Computed values

| formula | symmetry | system | method | S nearest-neighbour distance at the dislocation core [Å] | Loewdin partial charge of the sulfur atom at the dislocation core [e] | lowest-energy site to core center distance [Å] | excess Voronoi volume of its most stable site in the clean dislocation core [%] |
|---|---|---|---|---|---|---|---|
| Nb | Im-3m, no. 229 | sulfur interstitial at an edge dislocation with Burgers vector b = 1/2⟨111⟩, Burgers vector 1/2⟨111⟩, line along ⟨112⟩, glide plane (110), one defect per 8.0 Å of line | DFT (PBEsol) | 2.33 | 0.06 | 1.5 | 4.8 |